Simulation summary

Task: estimate the r2SCAN+rVV10 result for LiAuS (Fddd).
Answer: density 7.01 g/cm³, energy above competing phases -3 meV/atom and cohesive energy 3.63 eV/atom

Q: What does r²SCAN give for PrMgCu2 (R-3m, #166)?
A: The density is 6.00 g/cm³, the energy above competing phases is 27 meV/atom and the states at Fermi level is 0.72 per eV per atom.

Task: estimate the r2SCAN+U result for MnB2O4 (C2, #5).
Answer: density 3.98 g/cm³

Task: estimate the r²SCAN result for RaPbBr4 (R-3m, #166).
Answer: density 5.62 g/cm³ and energy above competing phases 30 meV/atom

Q: What does r²SCAN give for EuRe2 (Fd-3m, #227)?
A: The density is 15.27 g/cm³, the energy above competing phases is 211 meV/atom, the cohesive energy is 5.54 eV/atom and the states at Fermi level is 0.82 per eV per atom.

Task: estimate the r2SCAN+rVV10 result for Ga4B9N9S4 (R-3m, #166).
Answer: density 3.00 g/cm³, energy above competing phases 18 meV/atom and cohesive energy 5.98 eV/atom

Task: estimate the PBE result for Sc2OsB2 (P4/mbm).
Answer: density 7.82 g/cm³, energy above competing phases 90 meV/atom, cohesive energy 6.39 eV/atom and states at Fermi level 0.46 per eV per atom

Q: What does r²SCAN give for Ba2V3F12 (R3, #146)?
A: The density is 4.10 g/cm³ and the cohesive energy is 5.23 eV/atom.

Q: What does PBE give for ErMoB3 (P21/m, #11)?
A: The density is 8.44 g/cm³, the energy above competing phases is 66 meV/atom and the states at Fermi level is 0.35 per eV per atom.

Task: estimate the r2SCAN+rVV10 result for BaBeSi (P63/mmc, #194).
Answer: density 4.00 g/cm³, energy above competing phases 127 meV/atom, cohesive energy 3.89 eV/atom and states at Fermi level 0.34 per eV per atom

Task: estimate the r²SCAN result for LaB2 (P6/mmm, #191).
Answer: density 6.42 g/cm³, cohesive energy 5.70 eV/atom and states at Fermi level 0.59 per eV per atom

Task: estimate the r²SCAN result for sodium lithium carbonate (P-6, #174).
Answer: density 2.32 g/cm³, energy above competing phases -2 meV/atom and cohesive energy 5.08 eV/atom